crystal, space group, case, lab value, method, remark, result
Ag2Se, "Pnma, no. 62", -, "Ag2Se (orthorhombic, P212121): band gap = 0.15 eV", HISS, -, calculated min. direct gap 0.443 eV
IrPtGeSi3, "Cm, no. 8", -, -, DFT (PBEsol), -, calculated band-gap energy 0.0 eV
Rb3OI, "Pm-3m, no. 221", "I-site Se, 1-in-8 replacement", -, DFT (PBEsol), -, net magnetic moment of the simulation cell (spin only) 1 Bohr magnetons; maximum local spin moment 0.132 Bohr magnetons
CuS2, R-3m, -, -, DFT (PBEsol), -, N(E) within ~0.2 eV of EF 0.407 states/eV per atom; average vF 6.377 10⁵ m/s
Ga4Mn2Y, "I4/mmm, no. 139", -, -, HSE06 hybrid DFT, -, net spin moment 1.0 μB per atom
ZrTi2WN2, Amm2, "(010) surface, 3.5 Å film", -, PBEsol+DMFT, -, largest screened d-shell local moment in the paramagnetic phase 0.125 Bohr magnetons; largest instantaneous d-shell magnetic moment 1.534 Bohr magnetons; mass enhancement m*/m 1.098
MgGa2GeO6, C2/c, "(100) surface, 8.3 Å film", -, r2SCAN meta-GGA, -, surface energy 0.3 J/m^2
AuCuLaGe2(100) surface, "I-4m2, no. 119", thickness t = 10.7 Å, -, DFT-LDA, doubtful: it includes the strain energy of another functional's geometry, surface energy 1.4 J/m^2
SrI2, R-3m, -, -, mBEEF, -, effective mass of electrons 0.72 m_e
HfZrC, P3m1, "neutral Zr vacancy, 27-atom cell, from the pure elements", -, DFT (PBEsol), -, energy of formation 4.9 eV
AlSiO3, -, "slab cut parallel to the (10-10) plane, approximately 8 Å thick, indexed in the unit cell of the ordered structure", -, DFT (PBEsol), -, electron affinity (EA) 2.3 eV
NiSiO3, "C2/c, no. 15", -, -, DFT (PBEsol), -, volume 11 A^3/atom
AuMgSr(010) surface, "Pnma, no. 62", thickness t = 8.9 Å, -, DFT (PBEsol), doubtful, N(E) within ~0.2 eV of EF 0.543 states/eV per atom
PtS, P42/mmc, "Zr substituting for Pt, 1 in 16", -, r2SCAN meta-GGA, -, cell parameter a 3.507 angstrom; unit-cell parameter c 6.168 angstrom; average of the 4 shortest interatomic distances from the doping site 2.537 angstrom; change in cell volume per atom 1.580 %
Co3PdSiGe3(010) surface, "Cm, no. 8", thickness t = 8.9 Å, -, HSE06 hybrid DFT, doubtful: it includes the strain energy of another functional's geometry, surface energy 1.6 J/m^2
MgSrSe2, "R-3m, no. 166", -, -, DFT-LDA, -, effective mass of electrons 0.16 m_e